First-principles data

According to optB88-vdW, a V_Pd⁰ center (next to 7 Ga, 1 Hf and 6 Pd) in trigonal HfPd3Ga2 (P-3m1) (supercell size: 36 atoms, reference: pure elements) (remark: doubtful: it includes the strain energy of another functional's geometry) has a formation energy of 1.12 eV.
According to HSE06, orthorhombic TiMo5PtAl (Pmm2) has a bulk modulus of 248 GPa.
At the r²SCAN level, Cu4TiSiSe2Te4 (Cm) (remark: doubtful: the cell and its end members may not have kept one structure) shows an energy of mixing from Cu2TiSeTe2 and Cu2SiSeTe2 in the Cmc21 structure of 62.77 meV/atom.
According to HSE06, a (11-20)-oriented rhombohedral YScCS surface (R3m) (5.3 Å thick film) (remark: doubtful: it includes the strain energy of another functional's geometry) has a surface energy of 1.88 J/m².